Y2Pb intermetallic (space group P4/nmm); r²SCAN; B0: 57 GPa
Al3Y3AgCuCd (space group P-6); PET-MAD-S 1.6 (machine-learned potential); B0: 71 GPa
Pd3Se4 (palladium selenide) (space group Fd-3m); PET-OMat-S (machine-learned potential); B0: 84 GPa
HgMg2S2Se (space group P3m1); MACE-MPA-0 (machine-learned potential); B0: 49 GPa
SrMoO4 (space group I41/amd); GGA-PBEsol; B0: 66 GPa; vs experiment: SrMoO4 (I41/a): bulk modulus = 69.86 GPa (298 K, adiabatic, Hill average from single-crystal elastic constants, ultrasonic pulse)
La4ScSbSe2 (space group P2/m), lattice parameters set to La4BiSbSe2 values; SevenNet-l3i5 (machine-learned potential); B0: 40 GPa
Al5Ga3P6Sb2 (space group Cm); PET-OMAD-S (machine-learned potential); B0: 70 GPa
HfNb2Cu intermetallic (space group P4/mmm); GGA-PBEsol; B0: 155 GPa
Ni4In intermetallic (space group Imma); GGA-PBEsol; B0: 181 GPa
ScPt2Cd intermetallic (space group P4/mmm); GGA-PBEsol; B0: 164 GPa
YSc2S3 (yttrium scandium sulfide) (space group P-3m1); GGA-PBEsol; B0: 107 GPa
AuPd2NiSn2 intermetallic (space group P3m1); GGA-PBEsol; B0: 151 GPa
Pt3Rh3Al2 intermetallic (space group Pmmm); GGA-PBEsol; B0: 250 GPa
Sr2SnAs2 (strontium tin arsenide) (space group Immm); PET-OMAD-S (machine-learned potential); B0: 48 GPa
Ni4Ge (nickel germanide) (space group P-1); PET-OMat-S (machine-learned potential); B0: 186 GPa
Cd3STe2 (space group P3m1); PET-OMAD-S (machine-learned potential); B0: 44 GPa